monoclinic hafnia, aluminum-aluminum pair (Al_{Hf}–Al_{Hf}), net spin 1 μB at charge +1 and 0 μB at charge 0 / r2SCAN (remark: the same atoms are lower as another defect; such energies were too low in their lab check) / vertical emission energy for radiative capture of an electron by the defect in charge state +1 3.20 eV